Simulation summary

Task: estimate the BLYP+U result for Li substituting for Mg in Ca3MgO4 [Pmmm] (1 in 4) (remark: doubtful).
Answer: total spin magnetic moment of the cell 0.465 μ_B and maximum spin magnetic moment on a single atom 0.035 μ_B

Task: estimate the r²SCAN result for an iridium dopant on a germanium site in rutile germanium(IV) oxide [P42/mnm] (substitution level 1/16).
Answer: total spin magnetic moment of the cell 1 μ_B and maximum spin magnetic moment on a single atom 0.534 μ_B

Q: What does r²SCAN give for a neutral nickel-on-cobalt antisite in Rb2Co2NiS4 [Fmmm] (36-site supercell)?
A: The total spin magnetic moment of the cell is 7 μ_B and the maximum spin magnetic moment on a single atom is 1.062 μ_B.

Q: What does r²SCAN+D3(BJ)-ATM give for F substituting for N in PtN2 [Pa-3] (1 in 16) (remark: doubtful: the moment doesn't fit the electron count, so bands are partly filled on this k-mesh)?
A: The total spin magnetic moment of the cell is 1.125 μ_B and the maximum spin magnetic moment on a single atom is 0.718 μ_B.

Q: What does DFT-LDA give for a neutral vacancy on the hydrogen sublattice in RbK2IrH6 [Fm-3m] (30-site supercell) (remark: doubtful: the moment doesn't fit the electron count, so bands are partly filled on this k-mesh)?
A: The total spin magnetic moment of the cell is 0.870 μ_B and the maximum spin magnetic moment on a single atom is 0.305 μ_B.

Task: estimate the GGA-PBEsol result for a manganese dopant on a copper site in Cu2ZnSiS2Se2 [C2] (substitution level 1/8) (remark: doubtful: the moment doesn't fit the electron count, so bands are partly filled on this k-mesh).
Answer: total spin magnetic moment of the cell 4.111 μ_B and maximum spin magnetic moment on a single atom 3.466 μ_B

Task: estimate the GGA-PBEsol result for Bi substituting for Se in rock-salt MgSe [Fm-3m] (1 in 27).
Answer: total spin magnetic moment of the cell 1 μ_B and maximum spin magnetic moment on a single atom 0.288 μ_B

Q: What does B3PW91 give for a silicon dopant on an aluminum site (site 1 of 3) in ordered In0.5Al1.5BP3 [P3m1] (substitution level 1/9) (remark: doubtful: the moment doesn't fit the electron count, so bands are partly filled on this k-mesh)?
A: The total spin magnetic moment of the cell is 0.500 μ_B and the maximum spin magnetic moment on a single atom is 0.018 μ_B.